DFT results

* monoclinic Co3Au3Sn2 (space group Pm): HSE12s calculated band gap 0.00 eV
* tetragonal BaAgPb6 (space group P4/mmm): GGA-PBEsol calculated band gap 0.00 eV
* tetragonal ScMn2Al4 (space group I4/mmm): r²SCAN calculated band gap 0.00 eV
* Sr2MgSe3 (space group P-3m1): GGA-PBEsol calculated band gap 2.02 eV
* α-krypton difluoride, P = 1 GPa: DD-RSH-CAM calculated band gap 8.67 eV
* Co3Zn2B2 (space group Cmmm), spins ferromagnetic: HISS (remark: doubtful: the cell isn't fully relaxed) calculated band gap 0.00 eV
* trigonal Ga6Al2Se5S3 (space group P3m1), (0001) plane strained biaxially by -1.5%: vdW-DF-C09 calculated band gap 1.27 eV
* rhombohedral CsVCl6 (space group R-3m): HISS calculated band gap 2.38 eV
* Pd2PtCd2S8 (space group C2/m): HSE calculated band gap 1.03 eV
* monoclinic FeSeO (space group P21/c), (100) in-plane biaxial strain of +2.4%, no out-of-plane cell relaxation: r²SCAN calculated band gap 1.01 eV
* orthorhombic La4GeZrO10 (space group Amm2): r²SCAN calculated band gap 3.44 eV
* cubic PdIn (space group Pm-3m), (111) plane strained biaxially by +1.5%: HSE calculated band gap 0.00 eV; vs measured: unstrained PdIn (B2, Pm-3m): band gap 0 eV (a metal, no gap)